Simulation summary

Task: estimate the RPBE//rev-vdW-DF2 result for the step in which adsorbed HCOOH and adsorbed F react to give adsorbed HCOO and adsorbed HF on Mo(110) (remark: the top lies below the separated reactants or products).
Answer: reaction barrier referenced to the separately adsorbed reactants 0.38 eV

Q: What does HSE06 give for F on O's site in amorphous Ga-Zn oxide (Ga:Zn = 5:1) (at an O site originally bonded to Ga at 1.82 Å, Ga at 1.84 Å, Ga at 1.95 Å, Fermi level at the conduction band minimum, against ½F2 and ½O2) (remark: a learned potential made the glass; not checked against measurements; one site in one model; may include the glass's own relaxation)?
A: The defect formation energy E^f[X^q] for q = +1 is 0.56 eV.

Task: estimate the RPBE result for diffusion of the Si self-interstitial along the Σ9 (221)[1-10] symmetric tilt grain boundary in fluorite CoSi2 (remark: not checked against measurements; the defect's lowest form includes an antisite, and might come apart).
Answer: point-defect segregation energy from bulk CoSi2 (negative if exothermic) -0.54 eV

Task: estimate the rev-vdW-DF2 result for the (10-11) surface of Al5W (space group No. 182) (outer planes as cut: Al/Al/Al/Al at depths of 0.0/0.3/0.7/1.0 Å) (remark: not checked against measurements).
Answer: specific surface energy (at mid-range chemical potentials) 1.54 J/m^2, specific surface energy (Al-poor limit) 1.64 J/m^2 and specific surface energy (Al-rich limit) 1.44 J/m^2

Q: What does HSE06 give for Y-substituted wurtzite GaN (16.7% cation-site substitution) (fully relaxed Ga40Y8N48 supercell, one special quasi-random structure) (remark: not checked against measurements)?
A: The open-circuit longitudinal sound velocity along the c axis is 7.16 km s⁻¹.

Q: What does r²SCAN + T-matrix and Boltzmann transport give for V on C's site in C (space group Fd-3m) (charge +1, V relaxed off the site, no free-carrier scattering, 1e20 defects/cm³) (remark: this method missed its lab check on dopants that give free carriers)?
A: The lattice thermal conductivity κ_L at 200 K is 1080 W m-1 K-1, the lattice thermal conductivity κ_L at 400 K is 453 W m-1 K-1 and the lattice thermal conductivity κ_L at 600 K is 379 W m-1 K-1.

Q: What does transition-state theory on rev-vdW-DF2//r²SCAN+rVV10 give for the reaction [C4H7O2]* + Hf(NMe2)4 → NMe2* + [C4H7O2]Hf(NMe2)3* (Hf(NMe2)4 = tetrakis(dimethylamido)hafnium) at a full inhibitor layer of butanoic acid (bound by nPrCOOH → C4H7O2* + ½ H2; 6.3 per nm²), less one molecule per cell, on clean (0001) surface of ruthenium (1.57 nm² supercell, gas pressure 10 Pa) (remark: not checked against measurements; from a constrained structure, not a true saddle; the final products' energy is unknown; with estimated vibrations)?
A: The log₁₀ of the net reaction rate per surface site (s⁻¹) at 150 °C, side reactions ignored is -74.9, the log₁₀ of the net reaction rate per surface site (s⁻¹) at 250 °C, side reactions ignored is -61.9 and the log₁₀ of the net reaction rate per surface site (s⁻¹) at 350 °C, side reactions ignored is -53.0.

Q: What does PBEsol on r²SCAN+rVV10 geometries give for a freestanding (011)-oriented Hf0.5Zr0.5O2 thin film 8 cation layers thick, cut from the ferroelectric orthorhombic Pca2_1 phase ([001] polar axis, alternating Hf/Zr cation planes, F⁻ adsorption on the positive face and F-for-O substitution on the negative face, 3 of each per 75 Å² (1×2) cell) (remark: not checked against measurements; includes the effect of the field from its faces' net charge)?
A: The excess energy normalised to surface area, averaged over both sides, taking the crystal and free HF and H2O at 0 K as zero is 0.678 J/m^2 and the formation energy relative to bulk monoclinic P21/c and gas-phase HF and H2O at 0 K is 253.6 meV per cation.